Calculated properties

| Formula | Symmetry | System | Theory | Remark | Result |
|---|---|---|---|---|---|
| splitting of surface-bound Si<sub>3</sub>H<sub>8</sub> into surface-bound SiH<sub>3</sub>SiH<sub>2</sub>SiH<sub>2</sub> and one hydrogen adatom on the Si termination of C54-TiSi<sub>2</sub>(111) precovered with CH<sub>3</sub>CH(CH<sub>3</sub>)O at an areal density of 4.4 nm⁻² | - | 1.36 nm² surface supercell | harmonic transition-state theory on optB88-vdW//rev-vdW-DF2 | the same calculation in rev-vdW-DF2 missed its lab check on clean surfaces' barriers; the layer has a lower arrangement that the search missed; the saddle has no imaginary mode on a rigid slab; the surface itself rearranges; counts from the reactant's rearranged layer; the top may be too high, as its layer is in a higher form than the reactant's; the search may have missed a lower arrangement of the layer; the barrier may be too low, as DFT didn't follow the whole path | log10 γ (reaction probability per gas-phase collision with the surface, no blocking by the layer, 300 °C) -22.3 |
| Ga vacancy near the SiO<sub>2</sub>/GaN(1-100) interface | - | 1.5 Å into the GaN from interface 2, at a site bonded to 4 N, Fermi level at the VBM of GaN, against α-Ga | HSE06 | one site in one model; the defect moves or rebonds away from this site; a hybrid's energy for a metal is a doubtful reference; not checked against measurements | defect formation energy in charge state +4 5.65 eV; defect formation energy in charge state +3 5.22 eV; defect formation energy in charge state +2 6.03 eV; defect formation energy in charge state +1 6.69 eV |
| amorphous oxide of In and Ga in the atomic ratio 2:1 | - | O atom (bonded to 3 In at 2.05 to 2.15 Å), non-defective cell, melt-quench realization 7 | LAK on r²SCAN geometries | such values missed their lab check; a learned potential made the glass | nuclear quadrupole coupling constant C_Q of ¹⁷O 3.40 MHz |
| an O vacancy near the interface of amorphous Al2O3 on monolayer WSe2 | - | 4.3 Å into the amorphous Al2O3 from interface 2, at a site bonded to 3 Al | HSE06+D3(BJ) | one site in one model; shallow levels aren't counted; includes a wider rearrangement of the stack; the defect moves or rebonds away from this site; a lower structure may be missing | stable charge state across the band gap of monolayer WSe<sub>2</sub> 2 e |
| Si(110) covered with hydrogen except at the reacting site | - | band of the Si-H stretch of SiH bonded to Ge and two Si (one mode per cell) beside the reacting site before the step PH3(g) → PH2* + H* (at two bonded surface atoms (bare Ge and bare Ge)), 1.3 nm² supercell | r²SCAN+rVV10 | - | vibrational frequency in the harmonic approximation 2129 cm-1; Morse estimate of the anharmonic vibrational wave number 2048 cm-1; harmonic wavenumber with deuterium substituted for hydrogen 1531 cm-1 |
| Si-doped BAs (F-43m, 5.7×10²⁰ cm⁻³, 1.56% of B sites substituted) | - | neutral dopants on a regular lattice, r2SCAN cell of the dopant-free crystal, SOC off | r²SCAN | the same calculation in HSE06 missed its lab check | m*<sub>opt</sub> (undoped host, rigid bands, same electron concentration) 0.330 m_e; unscreened intraband plasma energy ħω_p of the dopant-free host with the Fermi level rigidly shifted to the same electron density 1.54 eV |
| c-BN | - | nearest-neighbor C<sub>N</sub>–v<sub>N</sub> pair, charge -1, spin 1/2, about Cs symmetry, nucleus: B with 4 N at 1.55 to 1.56 Å, 2.52 Å from the atom with the most spin, mean of 2 alike | HSE06 | in a test radical the isotropic part was over 25% off the all-electron value | smallest-magnitude principal value of the ¹¹B hyperfine tensor 9.59 MHz; intermediate-magnitude principal value of A(¹¹B) 9.87 MHz; ¹¹B hyperfine tensor eigenvalue of largest magnitude 13.5 MHz; part of the ¹¹B hyperfine constant a<sub>iso</sub> due to core-electron spin polarization -0.98 MHz |
| O-site vacancy in 5:1 In:Zn amorphous oxide (cation atomic ratio) | - | 174-atom model no. 2 | HISS + transition-state theory with r²SCAN prefactors | a learned potential made the glass; not checked against measurements | E<sub>a</sub> of defect diffusion in charge state +2, 100–400 °C 1.09 eV; log10 D<sub>0</sub> (cm²/s), q = +2, 100–400 °C -0.9 |
| clean Mo(110) | - | band of the rock of CH3 bonded to Si (mixed with the rock of CH3 bonded to Mo and Si; the lower in wavenumber of 2 such; one mode per cell) at the reacting site before the step F* + SiMe3* → SiMe3F (earlier: SiMe3F dissociates at its bond to F), 1.1 nm² supercell | r²SCAN+rVV10 | not checked against measurements | IR intensity per cell from the dynamic dipole normal to the surface 1.2 km/mol |
| single Mo atom adsorbed on the Al(111) surface at a biaxial tensile strain of 3% | - | - | transition-state theory on r²SCAN+rVV10 | not checked against measurements; functionals disagree on its spin | single-path hopping rate in the most favourable direction at 25 °C 1.4e+08 s⁻¹; single-path hopping rate in the most favourable direction at 100 °C 1.3e+09 s⁻¹; single-path hopping rate in the most favourable direction at 250 °C 1.7e+10 s⁻¹; single-path hopping rate in the most favourable direction at 400 °C 6.9e+10 s⁻¹ |
| the reaction SiOC(CH3)(CHC(CH3)(O))* → acac* + Si* on Sc/Si-terminated ScSi(010) (axes c < a < b) | - | acac: acetylacetonate | rev-vdW-DF2 | - | TS O···Si distance (bond cleavage) 2.32 angstrom; abs(ν<sub>imag</sub>) at the TS, rigid slab 179 cm-1; net Bader charge on the adsorbate in the activated complex -1.80 e; zero-point vibrational energy correction to the forward reaction barrier -0.02 eV |
| ZrHfO<sub>4</sub> | Pc | nearest-neighbor Y<sub>Zr</sub>–v<sub>O</sub> pair, on the O sublattice with 1 Hf and 2 Zr neighbours, average bond length 2.11 Å, total magnetization 1 μB for q = +2 and 0 μB for q = +1 | r²SCAN | one charge would lose its carrier to a band; such values missed their lab check | effective phonon energy at charge +2, +2/+1 configuration coordinate 23 meV; Franck–Condon energy E<sub>FC</sub> in final charge state +1, from the ground-state geometry of initial charge state +2 1.06 eV; S (q = +1, from the q = +2 geometry) 29; effective phonon energy at charge +1, +2/+1 configuration coordinate 30 meV; emission FWHM at 0 K for electron capture in charge state +2 0.55 eV |
| NiSi2 | Fm-3m | fluorite-type structure, in tension along [111], other stresses relaxed | r²SCAN | - | ε<sub>trans</sub> along [1-10] at ε<sub>axial</sub> = +15% -3.5 %; ε<sub>trans</sub> along [1-10] at ε<sub>axial</sub> = +17.5% -4.0 %; ε<sub>trans</sub> along [1-10] at ε<sub>axial</sub> = +20% -4.4 %; ε<sub>trans</sub> along [1-10] at ε<sub>axial</sub> = +22.5% -4.9 %; ε<sub>trans</sub> along [1-10] at ε<sub>axial</sub> = +25% -5.3 % |
| TS of the ligand exchange WOF<sub>4</sub>(g) + GeH<sub>4</sub>(g) → WH(O)F<sub>3</sub>(g) + GeH<sub>3</sub>F(g) | - | reaction path with spin multiplicity 1 | ωB97X-D3(BJ) | - | Ge···F separation in the nascent bond 2.04 angstrom; Mayer bond order between the bond-forming Ge and F atoms 0.39 |
| anatase cell of 16 TiO<sub>2</sub> units with 1 Zn and 1 W occupying Ti positions | - | Pmm2 symmetry, lowest in energy of the configurations tested, relaxed at zero stress | r²SCAN+rVV10 | not checked against measurements | effective coordination number of Zn 5.7; maximum Zn displacement from the ideal position 0.00 angstrom; mean distance between tungsten and its coordinating neighbours 1.905 angstrom; shortest W bond length 1.857 angstrom; effective coordination number of W 5.9; maximum W displacement from the ideal position 0.04 angstrom |
| initial complex of WOF<sub>4</sub> with SiH<sub>2</sub>Cl<sub>2</sub> on the gas-phase ligand-exchange pathway to WH(O)F<sub>3</sub> + SiHCl<sub>2</sub>F | - | spin-zero state | r²SCAN-D4//ωB97X-D3(BJ) | not checked against measurements | enthalpy minus the summed enthalpies of the isolated reactants, all at 298 K -27.0 kJ mol⁻¹ |